First-principles data

r2SCAN+rVV10 with HSE06 band edges predicts that a N atom occupying a S lattice site (N_S) in beta-GaS has a (0/−1) CTL above the VBM of 0.58 eV and a (0/−1) CTL below the CBM of 1.82 eV. r2SCAN with HSE06 band edges predicts that a Dy atom occupying a Cd lattice site (Dy_Cd) in CdZn4Se5 [I-4m2] (remark: 4f levels left out) has a (+1/0) CTL above the VBM of 2.09 eV and a (+1/0) CTL below the CBM of 0.02 eV. r2SCAN with HSE06 band edges predicts that the H interstitial (H_i) in thortveitite (Sc2Si2O7) has a (+1/−1) CTL above the VBM of 4.46 eV and a (+1/−1) CTL below the CBM of 1.93 eV. HSE predicts that a vacancy on the S sublattice (V_S) in Cd3TeS2 [Fdd2] (Wyckoff position 8a (0, 0, 0.14)) (remark: further charges may be stable) has a (+2/0) CTL above the VBM of 1.07 eV and a (+2/0) CTL below the CBM of 0.60 eV.